Q: What does r2SCAN+rVV10 with HSE06 band edges give for C2/m Lu2Si2O7(110) on Pm-3m PbTiO3(100)?
A: The valence band discontinuity ΔE_v (positive if higher in the film) is -1.55 eV and the conduction band discontinuity ΔE_c (positive if higher in the film) is 2.47 eV.